{"compound": "PS3Te", "space_group": "P21/c", "method": "r²SCAN+rVV10 shifted to the HSE06 gap", "RI (589 nm, ⊥ bc plane)": 2.99, "b-axis refractive index at 589 nm": 3.02, "refractive index at 589 nm for light polarized along c": 3.29}
{"compound": "Bi2PaRb2S6", "space_group": "C2/m", "method": "r²SCAN+rVV10", "absolute value of the spin moment μ_S at the Pa site (SOC included) [Bohr magnetons]": 0.81, "total spin magnetic moment with spin-orbit coupling [μB per formula unit]": 0.90}
{"compound": "CoIrLa2N", "space_group": "P4/mmm", "method": "r2SCAN", "atomic volume [Å³ per atom]": 19.4}
{"compound": "AuLa3Pd2", "space_group": "R-3c", "method": "r2SCAN", "ε_2 at 0.5 eV excluding the intraband (Drude) term": 58, "ε_2 at 0.75 eV excluding the intraband (Drude) term": 39, "ε_2 at 1 eV excluding the intraband (Drude) term": 33, "ε_2 at 1.25 eV excluding the intraband (Drude) term": 32, "ε_2 at 1.5 eV excluding the intraband (Drude) term": 24, "ε_2 at 2 eV excluding the intraband (Drude) term": 14}